First-principles data

| Formula | Symmetry | System | Theory | Remark | Result |
|---|---|---|---|---|---|
| Ti$_2$Sn(11$\bar{2}$0) surface | P6$_3$/mmc | 9.4 Å film | DFT (PBEsol) | - | avg. NN distance r$_{NN}$ 2.757 Å; film thickness (nucleus to nucleus) 7.721 Å; smallest interatomic separation 2.723 Å |
| Pt$_4$Bi$_5$P$_3$ | R3 | - | DFT (PBE) | - | mean density of states in a window of roughly ±0.4 eV centred on E$_F$ 0.340 states/eV per atom; PtP$_2$–PtBi$_2$ mixing energy (Pa$\bar{3}$ endmembers as reference) 151.7 meV atom⁻¹ |
| Li2RbH3(11-20) slab | #164 | 8.3 Å thick | MACE-MPA-0 (machine-learned potential) | doubtful: the cells may differ in a second way, such as a distortion that only some of them made, so their differences needn't come from the stated change | specific surface energy -0.10 J/m2 |
| Nb4N3 | Fmmm | - | DFT-LDA | - | mean density of states in a window of roughly ±0.4 eV centred on E$_F$ 0.384 states/eV per atom |
| NiAl$_5$ | P2/m | point defect Ni$_\text{Al}^{0}$ (next to 8 Al and 4 Ni), 36-atom cell, Al-rich | DFT (r2SCAN) | - | formation energy E$_f$ -0.13 eV |
| MnZn4Se5 | R3m | (11-20) surface, 4.1 Å film | AM05 | doubtful: it includes the strain energy of another functional's geometry | specific surface energy 0.37 J/m2 |
| SrPbO$_3$ | Cmcm | - | DFT-LDA | - | orientationally averaged effective hole mass (harmonic average) 1.833 mₑ |
| Ga$_2$PN | P$\bar{4}$m2 | - | optB88-vdW | - | volume 16.1 A^3/atom |
| Sc$_3$In$_2$N$_5$(1 0 0) surface | C2/m | 14.0 Å film | rev-vdW-DF2 | doubtful: it includes the strain energy of another functional's geometry | specific surface energy 3.10 J/m2 |
| PbHCl(11$\bar{2}$0) surface | P6$_3$/mmc | 3.9 Å film | DFT (r2SCAN) | doubtful: it includes the strain energy of another functional's geometry | specific surface energy 0.12 J/m2 |
| Cd$_3$SSe$_2$(1 0 0) surface | I$\bar{4}$m2 | 6.5 Å film | HSE06@PBE | - | calculated lowest direct band-gap energy E$_{dir}$ 2.312 eV |
| AlInSc$_3$N$_5$ | Imm2 | - | PET-OMat-S+D3(BJ) (machine-learned potential) | - | volume 11.0 A^3/atom |
| CdZnAsPS$_6$ | P1 | - | PBE+D3(BJ) | - | mass per unit volume 3.769 g/cm³; avg. NN distance r$_{NN}$ 2.211 Å; unit-cell parameter a 6.120 Å; length of lattice vector b 6.121 Å; c-axis length 6.769 Å; mean nearest-neighbour (NN) distance of phosphorus for a coordination number of 4 2.115 Å |
| Ga$_6$AlInN$_8$ | Cm | - | MACE-MPA-0+D3(BJ) (machine-learned potential) | - | volume 11.8 A^3/atom |
| Pt$_3$SSe$_5$ | P3m1 | point defect Pt$_\text{S}^{0}$, 36-atom cell | optB88-vdW | - | mean density of states in a window of roughly ±0.4 eV centred on E$_F$ 0.222 states/eV per atom |
| MgTa$_2$O$_6$(0 0 1) surface | P4$_2$/mnm | 9.2 Å film | DFT-LDA | - | electron affinity (EA) 5.38 eV |
| Mo$_4$SSe$_4$Te$_3$ | P3m1 | point defect Ta$_\text{Mo}$ (site 1 of 4), 1 in 12 | DFT-LDA | - | calculated HOMO-LUMO gap 0.000 eV |
| Ba$_4$SeS$_3$ | Pm$\bar{3}$m | - | PBEsol+D3 | - | volume 32.3 A^3/atom |
| TaCo$_2$Ag | P4/mmm | - | DFT (PBE) | - | mean density of states in a window of roughly ±0.4 eV centred on E$_F$ 0.403 states/eV per atom; shear modulus (VRH average) 96.15 GPa; aggregate Young's modulus Y (VRH) 249.4 GPa; elastic tensor component C$_{11}$ 315.1 GPa; elastic tensor component C$_{12}$ 117.0 GPa; elastic tensor component C$_{13}$ 174.4 GPa |
| Ga6SbBi5 | Pmm2 | neutral Ga vacancy (site 2 of 4), 24-atom cell | DFT (PBEsol) | - | mean density of states in a window of roughly ±0.4 eV centred on E$_F$ 0.359 states/eV per atom |
| HfSnO$_4$(0 1 0) surface | P2$_1$/c | 9.6 Å film | DFT (r2SCAN) | - | avg. NN distance r$_{NN}$ 2.007 Å; film thickness (nucleus to nucleus) 9.209 Å; smallest interatomic separation 1.961 Å |
| AlGaAs2 | Cm | (010) surface, 9.9 Å film | DFT-LDA | - | specific surface energy 0.77 J/m2 |
| SnSi$_2$(11$\bar{2}$0) surface | P3m1 | 8.3 Å film, hydrogen-capped | r²SCAN+rVV10 | - | calculated bandgap 1.38 eV |
| tetragonal BiOI | P4/nmm | Sn substituting for Bi, 1 in 8 | DFT-LDA | doubtful: it includes the strain energy of another functional's geometry | substitutional energy 0.55 eV |
| Sn$_4$C$_3$Ge | R3m | point defect C$_\text{i}^{0}$, 32-atom cell, from the pure elements | r²SCAN+SOC | doubtful: it includes the strain energy of another functional's geometry | formation energy E$_f$ 2.44 eV |
| SrSi$_2$ | P4$_1$32 | point defect Ge$_\text{Si}$, 1 in 16 | DFT (r2SCAN) | - | substitutional energy -0.12 eV |
| Pb$_3$SnO$_4$ | Pm | nanosheet, 2 layers | DFT-LDA | doubtful | electron affinity (EA) 3.64 eV |
| PtPdGe2 | Pmn21 | (100) surface, 3.6 Å film | DFT (PBEsol) | - | work function φ 4.93 eV |
| TiSiC$_2$ | P6$_3$mc | - | DFT (PBE) | - | E$_{form}$ -0.14 eV/atom |
| HfGeTe$_4$(1 1 0) surface | Cmc2$_1$ | 7.7 Å film | DFT-LDA | doubtful: it includes the strain energy of another functional's geometry | specific surface energy 0.69 J/m2 |
| LaPt$_2$GeSi(0 1 0) surface | Pmm2 | 10.8 Å film | DFT (PBEsol) | - | specific surface energy 1.22 J/m2 |
| Au$_2$CuSn(1 1 0) surface | P4mm | 5.0 Å film | DFT (PBE) | - | work function φ 4.60 eV |